| crystal | case | functional | remark | Bader charge of Si (ground state) [e] | Bader charge of Si (with the core hole, counting its charge) [e] |
|---|---|---|---|---|---|
| clean β-Si3N4(0001) surface | surface Si atom (bonded to 3 N, and to C of the adsorbate; 0.2 Å below the adsorbate-free surface's top heavy atom) beside reacted dicobalt hexacarbonyl tert-butylacetylene (split into C12H9Co2O6 (on N and Si) and H (on N)), coverage 0.67 per nm² | r²SCAN on r²SCAN+rVV10 geometries | the surface is metastable, as it has a lower form; other products may be lower | 3.02 | 2.77 |